Calculated properties

According to transition-state theory on r2SCAN+rVV10, the reaction Si-Si + H2S → Si-SH + H-Si of one molecule with one Si-Si bond in silicon (amorphous, hydrogenated, 10 at.% H, cell formula H₁₂Si₁₀₈) (one typical bond, r = 2.41 Å, CN = 4 for the attacked Si and 4 for the leaving Si, all neighbors Si, leaving-atom angles to the bond 90°/107°/118°) (remark: not checked against measurements; a learned potential made the glass; may be several orders of magnitude too high; no tunnelling or back reaction) has a log₁₀ k (k in s⁻¹, from the reactant complex, 25 °C) of -6.3.
According to r2SCAN+rVV10 + harmonic transition-state theory on rescaled rev-vdW-DF2 geometries and vibrations, hydrogen diffusion from below toward the Pd(111) surface (the weakest-bound atom of a 10.1 H atoms/nm² adlayer (6 per cell), others kept on the surface, from its most stable site 2.15–4.3 Å deep to its most stable site within 2.15 Å below the surface, tunnelling neglected) (remark: not checked against measurements) has a log₁₀ rate constant (s⁻¹) at 200 °C of 9.8, a log₁₀ rate constant (s⁻¹) at 300 °C of 10.2 and a log₁₀ rate constant (s⁻¹) at 400 °C of 10.5.
According to transition-state theory on r2SCAN+rVV10, the reaction Ge-Se + NH3 → Ge-NH2 + H-Se of one molecule with one Ge-Se bond in amorphous GeSe2 (at one 2.38 Å bond picked as typical, with the attacked Ge bonded to 4 Se, and the leaving Se to 2 Ge at an angle of 80° to the bond) (remark: not checked against measurements; a learned potential made the glass; may be several orders of magnitude too high; a higher saddle may lie on the way; no tunnelling or back reaction) has a log₁₀ k (k in s⁻¹, from the reactant complex, 25 °C) of -12.6 and a log10 of the reaction rate per bond in s⁻¹ at 25 °C, in equilibrium with the gas at 1 bar of -12.6.
At the r2SCAN+rVV10 + harmonic transition-state theory on rescaled rev-vdW-DF2 geometries and vibrations level, upward diffusion of subsurface hydrogen at the Si/Ti-terminated (0001) facet of Ti₅Si₃ (the weakest-bound atom of a 10.4 H atoms/nm² adlayer (5 per cell), others kept on the surface, from its most stable site 2.15–4.3 Å deep to its most stable site within 2.15 Å below the surface, tunnelling neglected) (remark: not checked against measurements; the slab may have a lower magnetic state) shows a log₁₀ rate constant (s⁻¹) at 200 °C of 8.0, a log₁₀ rate constant (s⁻¹) at 300 °C of 8.9 and a log₁₀ rate constant (s⁻¹) at 400 °C of 9.5.
At the transition-state theory on r2SCAN+rVV10 level, the reaction Zn-O + CH3OH → Zn-OCH3 + H-O of one molecule with one Zn-O bond in amorphous Zn2SiO4 (at one 1.94 Å bond picked for a low transition state, with the attacked Zn bonded to 4 O, and the leaving O to 1 Si and 2 Zn at angles of 91° and 164° to the bond) (remark: not checked against measurements; a learned potential made the glass; other bonds change too; may be several orders of magnitude too high; the search is unsure in glasses with a metal; includes the molecule's move from another atom, where it may react more easily; rough, as the saddle's unstable mode wasn't resolved; the attacked bond doesn't fully break; no tunnelling or back reaction) shows a log₁₀ k (k in s⁻¹, from the reactant complex, 25 °C) of 5.4.
According to transition-state theory on r2SCAN+rVV10, the reaction Al-O + HCl → Al-Cl + H-O of one molecule with one Al-O bond in Al₂SiO₅ with an amorphous structure (at one representative 1.75 Å Al–O bond, attacked Al coordinated by 4 O, leaving O by 1 Si and 2 Al at 116° and 150° to that bond) (remark: not checked against measurements; a learned potential made the glass; the search is unsure in glasses with a metal; the attacked bond doesn't fully break; a higher saddle may lie on the way; no tunnelling or back reaction) has a log₁₀ k (k in s⁻¹, from the reactant complex, 400 °C) of 9.3, a log10 of the reaction rate per bond in s⁻¹ at 400 °C, in equilibrium with the gas at 1 bar of -26.4, a log₁₀ k (k in s⁻¹, from the reactant complex, 900 °C) of 11.0 and a log10 of the reaction rate per bond in s⁻¹ at 900 °C, in equilibrium with the gas at 1 bar of -13.1.
At the transition-state theory on r2SCAN+rVV10 level, the reaction Si-O + H2S → Si-SH + H-O of one molecule with one Si-O bond in HfSiO₄ with an amorphous structure (one bond, 1.61 Å, low-TS and low-product site, attacked Si: 4 O, leaving O: 1 Si, 1 Hf, at 137° to the bond) (remark: not checked against measurements; a learned potential made the glass; other bonds change too; the search is unsure in glasses with a metal; the highest of 2 saddles; includes the molecule's move from another atom, where it may react more easily; the attacked bond doesn't fully break; a higher saddle may lie on the way; no tunnelling or back reaction) shows a log₁₀ k (k in s⁻¹, from the reactant complex, 400 °C) of 8.6 and a log₁₀ k (k in s⁻¹, from the reactant complex, 900 °C) of 10.2.
According to BEEF-vdW + harmonic transition-state theory on rescaled rev-vdW-DF2 geometries and vibrations, outward N migration at ferromagnetic Ni(111) (initial state: most stable subsurface site down to 2.15 Å, final state: most stable surface site, 2.1 N atoms nm⁻²) (remark: the same calculation in rev-vdW-DF2 missed its lab check) has a log₁₀ rate constant (s⁻¹) at 200 °C of 8.2, a log₁₀ rate constant (s⁻¹) at 300 °C of 9.1 and a log₁₀ rate constant (s⁻¹) at 400 °C of 9.7.
According to BEEF-vdW + harmonic transition-state theory on rescaled rev-vdW-DF2 geometries and vibrations, H diffusion into the Mo(111) surface (H adlayer of 9.7 atoms nm⁻² (5 per cell), least tightly bound atom moving from its most stable site on the surface into the most stable site in the top 2.15 Å, others staying on the surface, no tunneling) (remark: not checked against measurements) has a log₁₀ rate constant (s⁻¹) at 200 °C of -0.3, a log₁₀ rate constant (s⁻¹) at 300 °C of 2.0 and a log₁₀ rate constant (s⁻¹) at 400 °C of 3.6.
According to r2SCAN+rVV10 + harmonic transition-state theory on rescaled rev-vdW-DF2 geometries and vibrations, inward diffusion of N at the Si/Ti-terminated C54-TiSi2(131) surface (axes a < b < c, the most weakly bound atom of an adsorbed layer of 5.4 N atoms/nm² (4 per cell), with the others left on the surface, from its most stable site on the surface to that up to 2.15 Å deep) (remark: not checked against measurements; a lower route may have been missed) has a log₁₀ rate constant (s⁻¹) at 200 °C of 1.4, a log₁₀ rate constant (s⁻¹) at 300 °C of 3.4 and a log₁₀ rate constant (s⁻¹) at 400 °C of 4.9.
According to transition-state theory on r2SCAN+rVV10, the reaction W-O + HBr → W-Br + H-O of one molecule with one W-O bond in WO₃ with an amorphous structure (at one 1.7 Å bond picked for a low transition state, with the attacked W bonded to 5 O, and the leaving O to 1 W) (remark: not checked against measurements; a learned potential made the glass; its cells are open ones, with large voids; the search is unsure in glasses with a metal; rough, as the saddle's unstable mode wasn't resolved; the attacked bond doesn't fully break; no tunnelling or back reaction) has a log₁₀ k (k in s⁻¹, from the reactant complex, 400 °C) of 10.3, a log10 of the reaction rate per bond in s⁻¹ at 400 °C, in equilibrium with the gas at 1 bar of 6.5, a log₁₀ k (k in s⁻¹, from the reactant complex, 900 °C) of 10.9 and a log10 of the reaction rate per bond in s⁻¹ at 900 °C, in equilibrium with the gas at 1 bar of 6.0.
According to RPBE + harmonic transition-state theory on rescaled rev-vdW-DF2 geometries and vibrations, inward diffusion of O at the Ni/Si-terminated NiSi(010) surface (axes b < a < c, the most weakly bound atom of an adsorbed layer of 10.4 O atoms/nm² (6 per cell), with the others left on the surface, from its most stable site up to 2.15 Å deep to that 2.15 to 4.3 Å deep) (remark: not checked against measurements; a whole plane shifted sideways, so it may depend on the slab's size; metastable, as a structure with another adatom moved lies lower) has a log₁₀ rate constant (s⁻¹) at 200 °C of -7.9, a log₁₀ rate constant (s⁻¹) at 300 °C of -4.3 and a log₁₀ rate constant (s⁻¹) at 400 °C of -1.7.